Simulation summary

Na3Tl3SnCl8 (R-3m) by r2SCAN+rVV10 => nearest neighbours (Na–Cl) 2.81 Å, nearest neighbours (Sn–Cl) 2.85 Å, nearest neighbours (Tl–Cl) 3.18 Å
SrEuAu2P2 (P-3m1) by r²SCAN => nearest neighbours (Au–P) 2.49 Å, nearest neighbours (Eu–Au) 3.22 Å, nearest neighbours (Sr–P) 3.29 Å